Q: What does PBEsol ΔSCF on r2SCAN+rVV10 geometries give for a Si atom (bonded to 2 Cl, and to 2 Si of the surface) of intact adsorbed SiCl2 on bare Si(100), with buckled dimers (p(2×2)) (coverage 0.85 per nm²) (remark: its lab check passed, but had no case like this; at best metastable, as a reacted form is lower)?
A: The core-level Si 2p3/2 binding energy (from the vacuum level of the adsorbate-free surface, calibrated to one measured line) is 106.00 eV and the core-level Si 2p3/2 binding-energy shift (relative to the substrate's own line) is 1.66 eV.

Task: estimate the RPBE ΔSCF on r2SCAN+rVV10 geometries result for a Si atom (bonded to 3 C and N) of intact adsorbed SiMe3(NMe2) on bare Pnma-NiSi(010) (shortest cell edge along b) (θ = 0.89 nm⁻²) (remark: its lab check passed, but had no case like this; the thin slab distorts; the surface is metastable, as it has a lower form; the hole is probably overscreened in this small cell).
Answer: core-level Si 2p3/2 binding energy (from the Fermi level, calibrated to one measured line) 101.71 eV and core-level Si 2p3/2 binding-energy shift (relative to the substrate's own line) 2.04 eV

Task: estimate the r2SCAN ΔSCF on r2SCAN+rVV10 geometries result for a Si atom (bonded to 3 C and Cl) of intact adsorbed SiMe3Cl on amorphous Al₂O₃ with a surface fluorine density of 7.2 nm⁻² (θ = 0.90 nm⁻²) (remark: its lab check passed, but had no case like this; one small patch, and a learned potential made the glass; the surface is metastable, as it has a lower form).
Answer: core-level Si 2p3/2 binding energy (from the vacuum level of the adsorbate-free surface, calibrated to one measured line) 107.64 eV

Task: estimate the PBEsol ΔSCF on r2SCAN+rVV10 geometries result for a surface Si atom (bonded to 2 O and C, and to Cl of the adsorbate; 1.9 Å below the adsorbate-free surface's top heavy atom) beside reacted ZrCl4 (split into Cl3Zr (on O) and Cl (on Si)) on amorphous SiO2 with 4.1 Si-CH3 per nm² (coverage 0.69 per nm²) (remark: its lab check passed, but had no case like this; one small patch, and a learned potential made the glass; other products may be lower).
Answer: core-level Si 2p3/2 binding energy (from the vacuum level of the adsorbate-free surface, calibrated to one measured line) 107.38 eV and core-level Si 2p3/2 binding-energy shift (relative to the substrate's own line) -0.46 eV

Task: estimate the RPBE ΔSCF on r2SCAN+rVV10 geometries result for a Si atom (in C8H20N2Si; bonded to 2 N, and to 2 Ru of the surface) of reacted SiH2(NHtBu)2 (split into C8H21N2Si (on Ru) and H (on Ru)) on clean Ru(0001) surface (θ = 0.63 nm⁻²) (remark: its lab check passed, but had no case like this; other products may be lower).
Answer: core-level Si 2p3/2 binding energy (from the Fermi level, calibrated to one measured line) 100.19 eV

Task: estimate the r2SCAN ΔSCF on r2SCAN+rVV10 geometries result for a surface Si atom (bonded to H, 3 Co and 2 Si; level with the adsorbate-free surface's top heavy atom) beside reacted H2 (split into 2 × H (on Co and Si)) on clean CoSi₂(111) surface with Si–Co–Si trilayer termination (θ = 0.91 nm⁻²) (remark: its lab check passed, but had no case like this; other products may be lower).
Answer: core-level Si 2p3/2 binding energy (from the Fermi level, calibrated to one measured line) 98.90 eV, core-level Si 2p3/2 binding-energy shift (relative to the substrate's own line) -0.49 eV, initial-state part of the Si 2p3/2 shift (relative to the substrate's own line) -0.27 eV and final-state (screening) part of the Si 2p3/2 shift (relative to the substrate's own line) -0.22 eV

Q: What does r2SCAN ΔSCF on r2SCAN+rVV10 geometries give for a Si atom (bonded to 3 Cl, and to N of the surface) of intact adsorbed Si2Cl6 on clean (100) surface of TiN (θ = 0.86 nm⁻²) (remark: its lab check passed, but had no case like this; partly dissociated, with a bond stretched by over 18%)?
A: The core-level Si 2p3/2 binding energy (from the Fermi level, calibrated to one measured line) is 100.87 eV.

Task: estimate the PBEsol ΔSCF on r2SCAN+rVV10 geometries result for a surface Si atom (bonded to 3 N, and to C of the adsorbate; 0.3 Å below the adsorbate-free surface's top heavy atom) beside intact adsorbed CO on bare (0001) face of beta-Si₃N₄ (θ = 0.67 nm⁻²) (remark: its lab check passed, but had no case like this; the surface is metastable, as it has a lower form).
Answer: core-level Si 2p3/2 binding energy (from the vacuum level of the adsorbate-free surface, calibrated to one measured line) 106.98 eV and core-level Si 2p3/2 binding-energy shift (relative to the substrate's own line) 0.25 eV

Q: What does r2SCAN ΔSCF on r2SCAN+rVV10 geometries give for a surface Si atom (bonded to Ti and 2 Si, and to F and N of the adsorbate; 0.7 Å above the adsorbate-free surface's top heavy atom) beside reacted NF3 (split into N (on Si and Ti), F (on Si) and 2 × F (on Ti)) on bare TiSi₂ (001) substrate (C54 phase) (θ = 0.64 nm⁻²) (remark: its lab check passed, but had no case like this; the thin slab distorts; the surface is metastable, as it has a lower form; other products may be lower)?
A: The core-level Si 2p3/2 binding energy (from the Fermi level, calibrated to one measured line) is 100.95 eV, the core-level Si 2p3/2 binding-energy shift (relative to the substrate's own line) is 1.98 eV, the initial-state part of the Si 2p3/2 shift (relative to the substrate's own line) is 1.43 eV and the final-state (screening) part of the Si 2p3/2 shift (relative to the substrate's own line) is 0.55 eV.

Q: What does HSE06 ΔSCF on r2SCAN+rVV10 geometries give for a surface Si atom (bonded to H, Si and Ge, and to N of the adsorbate; level with the adsorbate-free surface's top heavy atom) beside reacted Sn(NMe2)4 (split into C6H18N3Sn (on Ge) and C2H6N (on Si)) on Si₀.₅Ge₀.₅(100)-(2×1) slab whose dimer atoms each carry one H (θ = 0.82 nm⁻²) (remark: its lab check passed, but had no case like this; one random arrangement of the alloy; other products may be lower)?
A: The core-level Si 2p3/2 binding energy (from the vacuum level of the adsorbate-free surface, calibrated to one measured line) is 104.53 eV and the core-level Si 2p3/2 binding-energy shift (relative to the substrate's own line) is 0.53 eV.

Task: estimate the r2SCAN ΔSCF on r2SCAN+rVV10 geometries result for a Si atom (bonded to H and 3 N) of intact adsorbed SiH(NMe2)3 on clean Cu(111) surface (θ = 1.14 nm⁻²) (remark: its lab check passed, but had no case like this).
Answer: core-level Si 2p3/2 binding energy (from the Fermi level, calibrated to one measured line) 101.18 eV

Q: What does PBEsol ΔSCF on r2SCAN+rVV10 geometries give for a Si atom (in C3H9Si; bonded to 3 C, and to O of the surface) of reacted SiMe3Cl (split into C3H9Si (on O) and Cl (on Ir)) on Ir(111), with a quarter layer of O in fcc hollows (2×2) (coverage 0.98 per nm²) (remark: its lab check passed, but had no case like this; other products may be lower)?
A: The core-level Si 2p3/2 binding energy (from the Fermi level, calibrated to one measured line) is 100.14 eV.